Computed values

Formula; Space group; Method; Result
La2Zn3In2; No. 12; r2SCAN; "reflectance (450 nm) 54 %; reflectance (550 nm) 59 %; reflectance (633 nm) 58 %; reflectance (650 nm) 57 %"
C12H21CuN2Si; No. 2; r2SCAN+rVV10; formation energy -0.12 eV per atom